Formula; Symmetry; Case; Functional; Remark; Result
monoclinic LaY7O12; C2/c, monoclinic; La_i; HSE06; -; "transition level ε(3+/2+) measured from the VBM 4.43 eV; transition level ε(3+/2+) measured down from the CBM 1.13 eV; transition level ε(2+/+) measured from the VBM 4.48 eV; transition level ε(2+/+) measured down from the CBM 1.09 eV; transition level ε(+/0) measured from the VBM 4.90 eV; transition level ε(+/0) measured down from the CBM 0.67 eV"
Hf3O3N2; Cm; Mn on Hf's site, site 2a at 0.05 0 0.68; r2SCAN with HSE06 band edges; -; "transition level ε(0/-) measured from the VBM 1.29 eV; transition level ε(0/-) measured down from the CBM 3.13 eV; transition level ε(-/2-) measured from the VBM 2.67 eV; transition level ε(-/2-) measured down from the CBM 1.76 eV"
Sr4Mg3Ag; P4/mmm; -; r2SCAN; -; cell volume per atom 34.9 Å³ per atom
m-zirconium(IV) oxide; -; Si_Zr-Sc_Zr pair; HSE06; "the host may rearrange around Sc_Zr–Si_Zr(+2); another spin is within 0.1 eV"; net magnetic moment of the defect with charge +2 3 μB
beta-gallium sesquiselenide; -; Mg_Ga, Wyckoff position 4a at (0, 0.09, 0), chemical potentials most favourable to the defect; r2SCAN with HSE06 band edges; further charges may be stable; "formation energy at the VBM for charge state 0 0.84 eV; formation energy at the VBM for charge state -1 1.39 eV"
rhombohedral KNdS2; R-3m, rhombohedral; Pm_Nd; r2SCAN+rVV10 with HSE06 band edges; -; "number of unpaired non-4f electrons (q = +1) 1; number of unpaired non-4f electrons (q = 0) 0.00"
tetragonal LaUO2I2; P4mm, tetragonal; -; r2SCAN+rVV10; -; "bulk interlayer spacing 9.15 Å; nearest atom-pair distance across the interlayer gap 4.21 Å"
tetragonal Al2BiSb; I-42d, tetragonal; C_Sb; r2SCAN+rVV10 with HSE06 band edges; -; "transition level ε(0/-) measured from the VBM 0.03 eV; transition level ε(0/-) measured down from the CBM 1.24 eV"